formula, symmetry, case, method, remark, formation energy [eV]
CoCr3, "Pm-3n, no. 223", "neutral cobalt vacancy defect, in the chromium-rich limit, using a cell of 32 atoms", MACE-MPA-0 (machine-learned potential), -, 2.87
In4Ni2Sc3, "P-6, no. 174", "neutral nickel vacancy defect (9-fold site), relative to the pure elements, supercell of 27 atoms", hybrid DFT (HSE06), doubtful: it includes the strain energy of another functional's geometry, 1.66
PtSn2S4Se2, -, "neutral sulfur vacancy defect (site 2 of 4) in a sheet, relative to the pure elements, supercell of 27 atoms", r2SCAN+SOC, doubtful: it includes the strain energy of another functional's geometry, 2.21
AuV8Ta3, "P3m1, no. 156", "neutral tantalum vacancy defect (next to 1 Au, 3 Ta and 12 V), relative to the pure elements, supercell of 36 atoms", PET-OMAD-S (machine-learned potential), -, 4.46
ZrHfSe3Te, "Pm, no. 6", "neutral tellurium vacancy defect (next to 2 Hf and 1 Zr), relative to the pure elements, supercell of 24 atoms", HSE06+D3(BJ), doubtful: it includes the strain energy of another functional's geometry, 3.54
Cd2YSbO6, "R3, no. 146", "neutral cadmium vacancy defect (site 2 of 2), relative to the pure elements, supercell of 40 atoms", r2SCAN+D3(BJ)-ATM, doubtful: it includes the strain energy of another functional's geometry, 5.81
PdCu2Se4, Imma, "neutral Se vacancy (next to 2 Cu and 2 Pd), 28-atom cell, from the pure elements", rev-vdW-DF2, doubtful: it includes the strain energy of another functional's geometry, 1.17
YSc2N, R-3m, "neutral Y vacancy, 36-atom cell, from the pure elements", PET-OMAD-S (machine-learned potential), -, 0.97
Al2RhRu2Ta, "P4mm, no. 99", "neutral ruthenium vacancy defect (site 4 of 4), relative to the pure elements, supercell of 48 atoms", DFT (r2SCAN), doubtful, 1.57
AlPtMo5Ti, "Pmm2, no. 25", "neutral titanium vacancy defect, relative to the pure elements, supercell of 32 atoms", r2SCAN+D3(BJ)-ATM, -, 3.54
K2NaInI4, P2/m, "neutral I-on-In antisite, 32-atom cell, from the pure elements", DFT (PBEsol), -, 0.95
CaIrSn, P31m, "neutral Ir vacancy (next to 3 Ca and 6 Sn), 27-atom cell, from the pure elements", DFT (r2SCAN), -, 1.72